Computed values

Task: estimate the HSE06-D3(BJ)//r²SCAN+rVV10 with a ωB97M-V cluster correction result for the etch step (*Si)SiH2(OH) + H2O(g) → *SiH + SiH2(OH)2(g) (H2O breaking the last Si-Si back bond) on Si(111) with a single hydrogen atom chemisorbed on each first-layer silicon atom (simulation box with 1.15 nm² in-plane area) (remark: not checked against measurements).
Answer: adsorption energy of the pre-reaction complex (negative if exothermic) -0.35 eV, energy of the separated products relative to the separated reactants -0.81 eV, final-state energy relative to the separated reactants (products still adsorbed) -1.01 eV and desorption energy of the gas-phase product 0.20 eV

Q: What does HSE06-D3(BJ)//r²SCAN+rVV10 give for the reaction O-TaCl4* + H2O → O-TaCl3(OH)* + HCl (co-reactant's ligand exchange; following O-H* + TaCl5 → O-TaCl4* + HCl; the grafted Ta is bonded to one O and one OH of the surface) on α-cristobalite SiO2(101) with 4.9 single silanols per nm² (1.63 nm² cell) (remark: not checked against measurements)?
A: The precursor-state adsorption energy before reaction (negative = bound) is -1.23 eV, the overall reaction energy, from separated reactants to separated products is 0.03 eV, the E(separated products, best site found) − E(separated reactants) is -0.11 eV, the reaction energy excluding product desorption (separated reactants to adsorbed products) is -0.41 eV and the desorption energy of the gaseous product is 0.44 eV.